Computed values

- bare C54-TiSi2(001), surface Ti atom (bonded to H and 8 Si, and to C of the adsorbate; 0.1 Å above the adsorbate-free surface's top heavy atom) beside intact adsorbed InMe3, coverage 0.64 per nm²: r²SCAN on r²SCAN+rVV10 geometries (remark: the thin slab distorts; the surface is metastable, as it has a lower form; at best metastable, as a reacted form is lower) ground-state q_Bader(Ti) 1.36 e, Bader charge on Ti in the core-hole state, including the charge of the hole 0.95 e
- bare In0.5Ga0.5As(110), etch step HCl(g) → Cl (on 1 Ga) + H (on 1 As) (HCl splitting its H-Cl bond, starting over Ga and As), 1.46 nm² cell: r²SCAN+rVV10 (remark: its k-points omit Γ, so the gap may be too wide; the alloy is an ordered stand-in) energy of the highest occupied state of the initial slab, referenced to vacuum -5.39 eV, lowest unoccupied orbital energy of the initial slab on the absolute vacuum scale -3.75 eV
- the gas-phase dissociative electron attachment e⁻ + YOCl → YO + Cl⁻: PBE0-D3(BJ)//ωB97X-D3(BJ) (remark: not checked against measurements) thermochemical reaction threshold ΔE(0 K) 1.13 eV
- a-SiO₂ with a free-OH surface coverage of 1.4 groups/nm², etch step (*O)3Si(OH) + HF(g) → (*O)2SiF(OH) + *OH (HF breaking the Si-O back bond), Si site with initial Si-O bond lengths of 1.62, 1.64, 1.64 and 1.66 Å, cleavage of the 1.64 Å bond, 1.45 nm² surface cell: r²SCAN+rVV10 (remark: one patch of a glass that a learned potential made; one site of one small amorphous model; the surface is metastable, as it has a lower form) ZPE correction to the transition-state energy relative to the separated reactants 0.01 eV, zero-point energy correction to the reaction energy relative to the separated reactants 0.13 eV
- intermediate in the aqueous cleavage of the Ge-Ge bond of GeH(GeH3)(SiH3)-GeH3 (a cluster model of SiGe) by water, 3 further explicit waters, in pure water, direct path with no adduct; at this point: with the bond broken and a new group on the center: B3LYP-D4/C-PCM Ge-Ge bond distance (bond to the leaving group) 4.329 Å
- interstitial hydrogen in amorphous gallium zinc oxide (Ga:Zn = 1:1), 162-atom supercell, sample 1: r2SCAN meta-GGA (remark: a learned potential made the glass; not checked against measurements; the RPA puts such levels lower in energy) position of the (+1/-1) defect level below the bottom of the conduction band (energetically most favourable site for each charge, hydride centres only at -1) -0.36 eV, trap depth below EC of the (+1/-1) level, with the energetically preferred site taken for each charge -0.36 eV
- reaction [Al(OH)₃–OSi(OH)₃]⁻(aq) + HF(aq) (Al–O cleavage, Al silicate cluster model), 3 additional explicit waters, etchant concentration 1 mol/L, via initial coordination of the entering group to the metal: r²SCAN-D4/SMD//B3LYP-D4 (remark: this method missed its lab check; in ωB97M-V/SMD it lies below a neighboring minimum, so is no barrier from that side; includes the metal's uptake of water; the metal may hold too few waters; forms with a further bridge, which can be much lower, were left out) TS3 free energy vs. free reactants (Al-O bond rupture, 25 °C) -5.9 kJ/mol
- gas-phase reaction Pb(OtBu)4 → Pb(OtBu)3 + OtBu: a collision-limit estimate on r²SCAN-D4//PBE0-D3(BJ) (remark: not checked against measurements) log10 of the upper-bound first-order rate constant (s⁻¹) in the high-pressure limit at 200 °C 2.4, log10 of the upper-bound first-order rate constant (s⁻¹) in the high-pressure limit at 300 °C 5.7, log10 of the upper-bound first-order rate constant (s⁻¹) in the high-pressure limit at 400 °C 8.0
- InGaZnO₄ (amorphous, low density, 5.53 g/cm³), O atom (bonded to 2 Ga and 1 Zn; 3.26 Å from the defect) at interstitial H (charge -1; as H on metal; nearest metals Zn at 1.6 Å, Zn at 2.0 Å, Zn at 2.6 Å, Ga at 3.1 Å and Ga at 3.2 Å): r2SCAN meta-GGA (remark: such values missed their lab check; a learned potential made the glass; usually not the lowest form at this charge) oxygen-17 quadrupolar coupling C_Q 4.80 MHz, asymmetry parameter η of the electric field gradient tensor 0.36
- amorphous In-Ga-Zn oxide (In:Ga:Zn = 2:3:1), H atom (neighbours Ga at 1.61 Å (which has 4 O), In at 2.19 Å (5 O); nearest O at 2.49 and 2.59 Å) at an O vacancy holding one H (charge +1; as H on metal; the missing O was bonded to 1 In and 2 Ga; nearest metals Ga at 1.8 Å, In at 2.2 Å, Ga at 2.9 Å, Ga at 3.4 Å and Ga at 3.6 Å): r2SCAN meta-GGA (remark: such values missed their lab check, which had only other elements; a learned potential made the glass; includes a lasting rearrangement of the glass) ²H quadrupolar coupling constant (C_Q) 0.062 MHz, asymmetry parameter η of the electric field gradient tensor 0.30
- conversion of adsorbed CH₂C(O)CHC and adsorbed oxygen into adsorbed CHC(O)CHC and adsorbed OH on Mo(110): r²SCAN+rVV10//rev-vdW-DF2 (remark: not checked against measurements) energy of reaction with all species adsorbed separately 1.17 eV
- aqueous-phase Si–C scission by F⁻ in the Si(OH)₃-CH₂SiH₃ cluster model of SiC or SiCO, with 3 extra explicit water molecules and 1 M etchant, via an associative route: DLPNO-CCSD(T)/CBS//B3LYP-D4 plus ωB97M-V/SMD solvation (remark: this method missed its lab check; the change with temperature is unreliable) decadic logarithm of the Eyring–Polanyi rate per bond in s⁻¹ at 80 °C with etchant at 1 mol dm⁻³ -9.1
- a-SiCN:H with 21 at.% H (modeled as Si₄₆N₃₂C₂₆H₂₈), one N2 molecule, bottleneck in one amorphous cell, ringed by 9 Si, 4 C and 5 N atoms, centred 1.38 Å from the closest atom of the unperturbed matrix, shortest contact d(N–H) = 1.92 Å: r²SCAN+rVV10 (remark: not checked against measurements; the glass is a bond-switching model; for the intact gas, which may also react with the glass) permeation barrier (highest point on the lowest-barrier path through the glass, relative to the free gas) 2.40 eV, activation energy for diffusion, from the most stable site to the top of the easiest path through the glass 2.23 eV, zero-point contribution to the permeation barrier 0.06 eV
- an N vacancy in a stack of amorphous HfO2 between TiN(001) electrodes, in the electrode's outer plane at interface 1, at a site bonded to 5 Ti, 8.6×10¹³ per cm²: r2SCAN meta-GGA (remark: one site in one model; not checked against measurements) E_f(EF,electrode) relative to molecular N₂ 2.85 eV
- L12 Pt3Zn in Pm-3m: r²SCAN + Boltzmann transport with electron-phonon scattering (remark: this method missed its lab check on Hall coefficients for a constant mean free path) ordinary Hall effect (OHE) coefficient at 295 K (weak field, negative for electrons) 0.815 ×10⁻¹⁰ m³/C, lattice-scattering-limited Hall mobility at 295 K 5.5 cm²/(V s)
- gas-phase formation of SiCl₃I and H₂ from SiHCl₃ and HI by protonolysis: ωB97X-D3(BJ) reaction entropy ΔSr (298 K, 1 bar) -27.7 J/(mol K), ZPE contribution to the enthalpy of reaction -8.1 kJ/mol
- amorphous CaMgSi2O6, reaction Si-O + H2O → Si-OH + H-O of one molecule with one Si-O bond, at one 1.62 Å bond picked as typical, with the attacked Si bonded to 4 O, and the leaving O to 1 Si and 2 Ca at angles of 94° and 108° to the bond: transition-state theory on r²SCAN+rVV10 (remark: not checked against measurements; a learned potential made the glass; other bonds change too; the search is unsure in glasses with a metal; the highest of 2 saddles; includes the molecule's move from another atom, where it may react more easily; a higher saddle may lie on the way; no tunnelling or back reaction) log10 of the first-order rate constant in s⁻¹ at 400 °C for a molecule adjacent to the bond 5.5, log10 of the first-order rate constant in s⁻¹ at 900 °C for a molecule adjacent to the bond 8.7
- La2Ir7 in R-3m, r2SCAN structure: HSE06 hybrid DFT G/A (ballistic) across (0001) 0.324 ×10¹⁵ S/m², G/A (ballistic) across (101̄0) 0.493 ×10¹⁵ S/m², G/A (ballistic) across (112̄0) 0.504 ×10¹⁵ S/m², G/A (ballistic) across (101̄1) 0.492 ×10¹⁵ S/m²
- BH₃ adsorbed on the bare (110) facet of W, associative (non-dissociative) adsorption at 0.88 nm⁻²: rev-vdW-DF2 (remark: the same calculation in r2SCAN+rVV10 missed its lab check) adsorption energy relative to ½ B₂H₆ -2.14 eV
- dimerized Si(100) (2×1) with a monolayer of F, one on each dimer atom, surface Si atom (bonded to H and 3 Si; 1.5 Å below the adsorbate-free surface's top heavy atom) beside reacted SiHMe3 (split into C3H9FSi (with F from the slab, with no bond to the surface) and H (on Si)), adsorbate coverage of 0.85 per nm²: PBEsol ΔSCF on r²SCAN+rVV10 geometries (remark: its lab check passed, but had no case like this; other products may be lower) binding energy Eb of the silicon 2p3/2 level with respect to the vacuum level of the surface without adsorbates (calibrated to one measured line) 105.75 eV, Si 2p3/2 core-level shift with respect to the substrate line 0.11 eV
- gaseous [Y(OtBu)3]2: PBE0-D3(BJ) d_min(Y-O), central atom to ligand 2.030 Å, longest Y-O bond length, centre to ligand 2.242 Å, IAO charge on the central Y 1.32 e, Bader charge of the central Y atom 2.24 e, r(M···M) between the two central atoms 3.491 Å
- sinoite (disilicon dinitride oxide), missing oxygen atom, charge-state-specific ground-state geometry: DD-r²SCAN (remark: not checked against measurements) ΔV_rel (q = -1, EF = EV) -5.3 Å^3, relaxation volume (charge state -1, electron reservoir at the CBM) -15.4 Å^3
- pre-reactive complex for the protonolysis reaction ScCl₃ + H₂O₂ → Sc(OOH)Cl₂ + HCl in the gas phase, multiplicity = 1: ωB97X-D3(BJ) distance between the Sc and Cl atoms whose bond is broken in the reaction 2.32 Å, Mayer bond order of the Sc–Cl bond broken in the reaction 0.93, distance between the H and O atoms whose bond is broken in the reaction 0.99 Å, Mayer bond order of the H–O bond broken in the reaction 0.92, d(Sc–O) for the bond formed by the reaction 2.18 Å, Mayer bond order of the Sc–O bond formed in the reaction 0.37
- Ti₃AlC(001)/m-HfO₂(001)/Ti₃AlC(001) MIM structure, interstitial O (2.1 Å into the monoclinic HfO2(001) from the electrode's outer plane; nearest its centre are O at 0.0 Å, Hf at 2.0 Å and Hf at 2.1 Å) in a stack: PBEsol on r²SCAN geometries (remark: atoms' shifts narrowly missed their lab check; one small model of the interface; includes a wider rearrangement of the stack; the stack's own moments are left out) defect-induced initial-state Al 2p CLS of a single atom at 2.9 Å from the centre of the defect -0.09 eV, defect-induced O 1s XPS binding energy shift in the initial-state approximation for the one atom of the lower-valued of 2 types located 3.0 Å from the center of the defect -0.23 eV, initial-state O 1s core-electron binding energy shift (ΔCEBE) induced by the defect on one atom lying 3.0 Å from its centre, the higher in value of 2 classes at that radius -0.05 eV, defect-induced initial-state Ti 2p CLS of a single atom at 3.2 Å from the centre of the defect 0.06 eV, defect-induced initial-state O 1s CLS of a single atom at 3.3 Å from the centre of the defect -0.15 eV, defect-induced initial-state Al 2p CLS of a single atom at 3.3 Å from the centre of the defect -0.10 eV